DFT results

compound, space group, system, theory, substitution energy [eV]
VWS3Se, No. 156, "I atom occupying a S lattice site (site 1 of 6), site fraction 1/18", BEEF-vdW, 1.92
SnHgCu2S2Se2, No. 5, "Br atom occupying a S lattice site, site fraction 1/8", r2SCAN meta-GGA, 0.53